[PBE0-D3(BJ)] gas-phase reaction GeCl4(SMe2) → GeCl4 + Me2S (remark: a ligand is only loosely held): Ge-S bond length to the leaving ligand in the reactant = 3.645 Å, total Mayer-Wiberg bond order to the leaving ligand = 0.03, total Bader charge of the departing ligand in the reactant complex = 0.02 e, vertical electronic dissociation energy (unrelaxed fragments) = 22 kJ/mol